* borosilicate glass with four B to 15 Si (modelled as Si30B8O72), reaction Si-O + HCl → Si-Cl + H-O of one molecule with one Si-O bond, at one 1.62 Å bond picked as typical, with the attacked Si bonded to 4 O, and the leaving O to 2 Si at an angle of 151° to the bond, at the transition state: r²SCAN+rVV10 (remark: the glass is a bond-switching model) Si–O distance (attacked atom to leaving atom) 1.84 Å, Si–Cl distance (attacked atom to the molecule's Cl) 2.35 Å, r(Cl_mol···H_transferred) 1.77 Å, distance between the leaving-group oxygen and the transferring hydrogen 1.05 Å
* MgSiO<sub>3</sub> with an amorphous structure, reaction Si-O + H2 → Si-H + H-O of one molecule with one Si-O bond, one 1.56 Å Si–O bond chosen for a low transition state, attacked Si bonded to 4 O, leaving O bonded to 1 Si and 1 Mg at 144° to the bond, with the molecule alongside before reaction: r²SCAN+rVV10 (remark: a learned potential made the glass) Si–O distance (attacked atom to leaving atom) 1.56 Å, Si(attacked)–H(attacking, from the molecule) distance 3.70 Å, H(attacking)–H(transferred) distance 0.75 Å, distance between the leaving-group oxygen and the transferring hydrogen 2.79 Å